r2SCAN meta-GGA gives La₅Ni₂Pd₅ (space group C2/m) an elastic constant C11 of 105 GPa, an elastic constant C12 of 73.5 GPa, an elastic constant C13 of 71.5 GPa, an elastic constant C22 of 100 GPa, an elastic constant C23 of 61.1 GPa and an elastic constant C33 of 90.4 GPa. r²SCAN+rVV10 predicts that Ra₂PI (space group R3̄m) has a phosphorus 3p occupation number per atom of 5.0, a centre of gravity of the occupied P 3p states with respect to the top of the valence band of -0.36 eV, an iodine 5p occupation number per atom of 5.8 and a centre of gravity of the occupied I 5p states with respect to the top of the valence band of -3.50 eV. r2SCAN meta-GGA gives IrV₂S₄ (space group C2/m) a NN V–S separation of 2.35 angstrom and a NN Ir–S separation of 2.37 angstrom. r2SCAN meta-GGA predicts that Li₃CeZr₂S₆ (space group C2/m) has a theoretical bandgap energy of 0.00 eV. r²SCAN+rVV10 shifted to the HSE06 gap predicts that HgGaSeBr (space group P3m1) has a refractive index perpendicular to the c axis at 589 nm of 2.82 and a RI at 589 nm (along c) of 2.81. r2SCAN meta-GGA gives Ba₃Ag₂Si₄ (space group C2/m) a Ba 5d partial density of states at the Fermi level per eV per Ba atom of 0.67, an Ag 4d partial density of states at the Fermi level per eV per Ag atom of 0.080 and a Si 3p partial density of states at the Fermi level per eV per Si atom of 0.58. r2SCAN meta-GGA predicts that ZrTaGa (space group Ima2) has an average interband ε₂ between 800 and 2500 nm of 35. r2SCAN meta-GGA gives Mg₂MnRhAs₂ (space group Ibam) a max. atomic-sphere spin moment ms of 3.62 μ_B. r²SCAN+U gives NiPdAu2O4 (space group C2/m) a max. atomic-sphere spin moment ms of 1.67 μ_B. r2SCAN meta-GGA predicts that RbTb(SeO₄)₂ (space group P3̄) has an in-plane (ab) hole effective mass of 8.7 m0 and a c-axis hole mass mh,c of 11 m0. r²SCAN+U predicts that Ba₂CrO₃Cl (space group P4/nmm) has a conduction-band effective mass parallel to the ab plane of 0.50 m0. r2SCAN meta-GGA predicts that Co₄ZnAl₅ (space group P4/mmm) has a formation energy from the elements of -0.42 eV per atom.